DFT results

Task: estimate the HSE06 result for SnMgYb in P31m, trigonal.
Answer: theoretical HOMO-LUMO energy gap ΔEHL 0.153 eV

Task: estimate the rev-vdW-DF2 result for V_Ir× in In₅IrZr in P4/mmm, tetragonal (pure-element reservoirs, 28-atom supercell) (remark: doubtful: it includes the strain energy of another functional's geometry).
Answer: E_f 0.82 eV